{"formula": "GaIn3N4", "sg": "#215", "case": "Zn_Ga defect, 1 of 4 replaced", "xc": "PBE", "calculated gap between filled and empty levels [eV]": 0.000}
{"formula": "LaIn2N3", "sg": "#164", "case": "N_i^× defect, 24-atom simulation cell", "xc": "r²SCAN+D4", "calculated gap between filled and empty levels [eV]": 0.000}
{"formula": "GaAlP2", "sg": "P3m1", "case": "neutral P-on-Al antisite, 36-atom cell", "xc": "PBEsol", "remark": "doubtful", "calculated gap between filled and empty levels [eV]": 0.267}
{"formula": "In3GaTeSe3", "sg": "#156", "xc": "LDA", "calculated gap between filled and empty levels [eV]": 0.044}
{"formula": "In3AlN4", "sg": "#156", "case": "C_N defect (site 3 of 4), x_C = 25%", "xc": "HSE06", "calculated gap between filled and empty levels [eV]": 0.000}
{"formula": "rock salt KCl", "sg": "#225", "case": "K_i^× defect, 32-atom simulation cell", "xc": "B3LYP", "calculated gap between filled and empty levels [eV]": 0.000, "largest spin moment on one atom [μB]": 0.007}
{"formula": "TaNbP2", "sg": "#44", "case": "v_P^× defect (next to 4 Nb and 2 Ta), 36-atom simulation cell", "xc": "vdW-DF-C09", "calculated gap between filled and empty levels [eV]": 0.000}
{"formula": "Cd2Zn3Se3Te2", "sg": "#8", "xc": "PBE", "calculated gap between filled and empty levels [eV]": 0.075}